DFT results

O2 adsorbed on bare anatase TiO2(001), coverage 0.78 per nm², intact; r2SCAN+rVV10 (remark: not checked against measurements; the real surface's reconstruction is left out; the surface is metastable, as it has a lower form); adsorbate binding energy E$_{b}$ (more negative = stronger binding): -0.20 eV
Cl atom on the mixed Ni/Si-terminated NiSi(111) surface bearing 3.5 N(CH$_{3}$)$_{2}$/nm², 1.16 nm² cell; optB88-vdW//rev-vdW-DF2 (remark: the same calculation in rev-vdW-DF2 missed its lab check on clean surfaces); adsorption energy ΔE$_{ads}$ (exothermic negative): -3.50 eV; weakening of adsorption relative to the clean surface (positive if weaker): 0.32 eV
HI on EtCp-precovered Rh(111) (1.9 EtCp/nm²), 1.57 nm² cell; rev-vdW-DF2 (remark: this method missed its lab check on clean surfaces); adsorption energy ΔE$_{ads}$ (exothermic negative): -0.55 eV
HI on Cl-precovered Ru(0001) (6.9 Cl/nm²), 1.02 nm² cell; optB88-vdW//rev-vdW-DF2 (remark: the same calculation in rev-vdW-DF2 missed its lab check on clean surfaces); adsorption energy ΔE$_{ads}$ (exothermic negative): -0.31 eV
CO adsorbed on Hf/N-terminated HfN(100); rev-vdW-DF2 (remark: this method missed its lab check); adsorption energy ΔE$_{ads}$ (exothermic negative): -1.16 eV; formation energy taking CH$_{4}$(g), H$_{2}$O(g) and H$_{2}$(g) as reference states: 1.59 eV
Ir(hfac)(CO)2 adsorbed on Ir(211) precovered with 7.7 CO per nm², 1.82 nm² cell, hfac: hexafluoroacetylacetonate; optB88-vdW//rev-vdW-DF2 (remark: the same calculation in rev-vdW-DF2 missed its lab check on clean surfaces; it may split as it lands); adsorption energy ΔE$_{ads}$ (exothermic negative): -1.42 eV
SiF4 adsorbed on fluorinated bixbyite Y2O3(111), with 3.1 bridging F per nm², coverage 0.52 per nm², intact; RPBE-D3//r2SCAN+rVV10 (remark: not checked against measurements); adsorbate binding energy E$_{b}$ (more negative = stronger binding): -1.33 eV
clean Si$_{0.5}$Ge$_{0.5}$(100)-p(2×2) with buckled dimers and adsorbed Si$_{2}$Cl$_{6}$, coverage 0.82 per nm², intact; rev-vdW-DF2//r2SCAN+rVV10 (remark: the same calculation in r2SCAN+rVV10 missed its lab check; one random arrangement of the alloy; at best metastable, as a reacted form is lower in r2SCAN+rVV10); adsorbate binding energy E$_{b}$ (more negative = stronger binding): -0.68 eV
CO$_{2}$/CoAl(110) adsorption system (Al/Co-terminated, 6.6 CO/nm² preadsorbed), 0.91 nm² cell; optB88-vdW//rev-vdW-DF2 (remark: the same calculation in rev-vdW-DF2 missed its lab check on clean surfaces; the layer rearranges into a higher form than its reference, and a lower one may exist); adsorption energy ΔE$_{ads}$ (exothermic negative): -0.69 eV; weakening of adsorption relative to the clean surface (positive if weaker): 0.22 eV
SiH$_{3}$CH$_{3}$ adsorbate on Co/Si-terminated CoSi(100) with a preadsorbed iPr-amd density of 1.3 nm⁻², 1.56 nm² cell, iPr-amd: N,N'-diisopropylacetamidinate; rev-vdW-DF2 (remark: this method missed its lab check on clean surfaces; it may split as it lands); adsorption energy ΔE$_{ads}$ (exothermic negative): -1.13 eV
TiI4 adsorbed on Al-terminated γ-TiAl(110) precovered with 6.6 C2H5 per nm², 1.37 nm² cell; rev-vdW-DF2 (remark: this method missed its lab check on clean surfaces; the surface itself rearranges; the program warned about an electronic state; may include a further rebuilding of the surface); adsorption energy ΔE$_{ads}$ (exothermic negative): -0.65 eV
H$_{2}$ adsorbed on the (321) face of molybdenum with an existing adlayer of 2.4 acac/nm², 1.67 nm² cell, acac: acetylacetonate; optB88-vdW//rev-vdW-DF2 (remark: the same calculation in rev-vdW-DF2 missed its lab check on clean surfaces; it may split as it lands); adsorption energy ΔE$_{ads}$ (exothermic negative): -0.34 eV